Computed values

crystal & symmetry & system & functional & remark & integrated spin magnetization in the atom's Voronoi volume [electrons] \\
\hline
4H-CSi & - & complex of Si-site vanadium and Si-site Sc, 4H polytype, charge -1, spin 1/2, on the quasi-cubic site of Si and the quasi-cubic site of Si, about C1 symmetry, nucleus: Si with 4 C at 1.83 to 1.90 Å, 3.15 Å from the atom with the most spin & DD-PBE0 on HSE06 geometries & - & 0.007 \\
HfO$_2$ & Pca2$_1$, No. 29 & Y-F pair (Y$_\text{Hf}$–F$_\text{O}$), charge -1, spin 1/2, on the O site with 3 Hf at a mean 2.10 Å, about C1 symmetry, nucleus: Hf with 6 O at 2.07 to 2.40 Å and 1 F at 2.16 Å, with the most spin & DD-PBE0 on HSE06 geometries & this charge is never the stable one; the electron may be partly the host's own & 0.271 \\